Calculated properties

According to rev-vdW-DF2, MoOCl on Si-terminated Mo3Si(110) with 11.8 O atoms per nm² preadsorbed (simulation cell of 1.35 nm² in the surface plane) (remark: the surface itself rearranges; the layer rearranges into a higher form than its reference, and a lower one may exist; the layer has a lower arrangement that the search missed) has a nearest surface Si distance from adsorbate Mo of 2.37 angstrom, a shortest Mo_ads–Mo_surf distance of 2.90 angstrom, a nearest surface Si distance from adsorbate O of 1.66 angstrom, a d_Mo–Cl of the adsorbed species of 2.25 angstrom and a d_Mo–O of the adsorbed species of 1.91 angstrom.
At the rev-vdW-DF2 level, Mo((CH3)3CN)2(N(CH3)2)2 adsorbed on Si-terminated tetragonal MoSi2(112) precovered with 4.8 H per nm² (simulation cell of 1.65 nm² in the surface plane) shows a nearest surface Si distance from adsorbate Mo of 2.83 angstrom, a shortest Mo_ads–Mo_surf distance of 3.07 angstrom, a nearest surface Si distance from adsorbate N of 1.76 angstrom, a r_max(C–C), adsorbate-internal bonds of 1.54 angstrom, a max. Mo-N bond length (adsorbate) of 2.47 angstrom and a max. C-N bond length (adsorbate) of 1.50 angstrom.